DFT results

DD-r²SCAN gives O substituting for N (O(N)) in β-silicon nitride in P63/m (N sublattice position coordinated by 3 Si atoms, mean separation 1.73 Å, total spin magnetization 0 μB (charge state +1), 1 μB (charge state 0)) (remark: one charge is never the lowest (negative U); such values missed their lab check) a structural relaxation energy of the q = +1 state from the atomic positions of the q = 0 state of 2.78 eV. DD-r²SCAN predicts that S on O's site in monoclinic HfO2 in P21/c (on the O site with 3 Hf neighbours at a mean 2.08 Å, net spin 0 μB at charge +2 and 1 μB at charge +1) (remark: it has rearranged away from the named sites; a lower electronic state was found; one charge is never the lowest (negative U); such values missed their lab check) has a structural relaxation energy of the q = +2 state from the atomic positions of the q = +1 state of 2.46 eV, a Huang–Rhys factor on the q = +2 potential energy surface, starting from the q = +1 structure of 46, a ħω_eff, charge state q = +2, along the +2/+1 configuration coordinate of 51 meV, a structural relaxation energy of the q = +1 state from the atomic positions of the q = +2 state of 2.37 eV, a Huang–Rhys factor on the q = +1 potential energy surface, starting from the q = +2 structure of 81 and a ħω_eff, charge state q = +1, along the +2/+1 configuration coordinate of 27 meV. HSE06 gives the vacancy-vacancy pair (v(C)–v(C)) in 4H-silicon carbide (C_h–C_k site pair, M(q = +3) = 1 μ_B, M(q = +2) = 0 μ_B) (remark: the pair isn't bound at some charges; such values missed their lab check) a structural relaxation energy of the q = +3 state from the atomic positions of the q = +2 state of 0.63 eV and a structural relaxation energy of the q = +2 state from the atomic positions of the q = +3 state of 0.60 eV. r²SCAN predicts that Cu substituting for Si (Cu(Si)) in alpha-quartz silica in P3221 (net spin moment: 4 μB for charge +1, 3 μB for charge 0) (remark: the same atoms are lower as another defect; one charge would lose its carrier to a band; from an extrapolated curve; such values missed their lab check) has a structural relaxation energy of the q = +1 state from the atomic positions of the q = 0 state of 0.47 eV and a Huang–Rhys factor on the q = +1 potential energy surface, starting from the q = 0 structure of 6.8. HISS predicts that the Au-F pair (Au(Si)–F(i)) in silicon (net spin moment: 1 μB for charge +1, 2 μB for charge 0) (remark: it has rearranged away from the named sites; the spin is unsure; such values missed their lab check) has a structural relaxation energy of the q = +1 state from the atomic positions of the q = 0 state of 0.12 eV, a Huang–Rhys factor on the q = +1 potential energy surface, starting from the q = 0 structure of 9.2, a ħω_eff, charge state q = +1, along the +1/0 configuration coordinate of 13 meV, a structural relaxation energy of the q = 0 state from the atomic positions of the q = +1 state of 0.12 eV, a Huang–Rhys factor on the q = 0 potential energy surface, starting from the q = +1 structure of 9.2 and a ħω_eff, charge state q = 0, along the +1/0 configuration coordinate of 13 meV.